First-principles data

Mg₂ZnF₆ in Pnnm by r²SCAN => d_NN(Mg–F) 1.96 Å, d_NN(Zn–F) 1.98 Å
SrNiPt in P6₃/mmc by r²SCAN => d_NN(Ni–Pt) 2.39 Å, d_NN(Sr–Ni) 3.24 Å
Ca₃Cu₂Sn₃ in Cmcm by r²SCAN => real dielectric function ε_1(633 nm) 1.8, imaginary part of the dielectric constant at a wavelength of 633 nm 21
Sr₃Cu₂Au₄ in C2/m by r²SCAN => elastic modulus c11 82.7 GPa, elastic modulus c12 53.1 GPa, elastic modulus c13 36.3 GPa, elastic modulus c22 108 GPa, elastic modulus c23 53.8 GPa, elastic modulus c33 83.7 GPa
MgRh3(SO4)6 in R3 by r²SCAN => d_NN(S–O) 1.44 Å, d_NN(Rh–O) 1.97 Å, d_NN(Mg–O) 2.04 Å
Y₂Ru₂Ge₂C in C2/m by r²SCAN => formation enthalpy -0.76 eV atom⁻¹
Ni₂PtUO₈ in Cmmm by r2SCAN+U => ρ × λ (worst axis) 80.5 ×10⁻¹⁶ Ω m², transport spin polarization P_t 100 %
Sc₃Mg₃IrGe₂ in P6̄2m by r²SCAN => computed electronic band gap 0.00 eV
CuZn₃Al₁₂ in P4/mmm by r²SCAN => plasma frequency 10.38 eV, root-mean-square Fermi velocity 13.2 ×10⁵ m/s, ρ_0 × λ 6.41 ×10⁻¹⁶ Ω m², ħω_p,min 9.93 eV, maximum Drude plasma frequency 10.60 eV, ρλ product along the best axis 6.17 ×10⁻¹⁶ Ω m²
PrNi₅Sn in P6₃/mmc by r²SCAN => Pr 5d contribution to N(E_F) in states per eV per Pr atom 0.30, Ni 3d contribution to N(E_F) in states per eV per Ni atom 0.67, Sn 5s contribution to N(E_F) in states per eV per Sn atom 0.057, Sn 5p contribution to N(E_F) in states per eV per Sn atom 0.39
ScZr2Sb in Cmcm, 121Sb Mössbauer spectrum by r²SCAN => Sb Mössbauer isomer shift with respect to InSb 2.03 mm/s, signed quadrupole coupling constant (QCC) of Sb 0.96 mm/s, V_zz at the Sb nucleus -2.20 ×10²¹ V/m², EFG asymmetry parameter η at the Sb site 0.17
Ba₂YBi₂ in Ibam by r2SCAN+rVV10 => Fermi-level density of states g(E_F) in the presence of SOC 0.37 per eV per atom